Calculated properties

ordered Ga₀.₂Al₀.₈N [Imm2], +1% uniaxial strain along [100] by r2SCAN (remark: without LO-TO splitting) => highest Γ-point phonon frequency 803 1/cm